First-principles data

Formula  Space group  System  Functional  Remark  Result
CaCdZn₂S₄  Amm2, No. 38  uniaxial strain ε = -0.75% along [100]  PBEsol  -  calculated Eg 1.64 eV
Ba2Ag2SeTeBr2  P4mm  -  SCAN  doubtful: it includes the strain energy of another functional's geometry  formation energy -1.50 eV atom⁻¹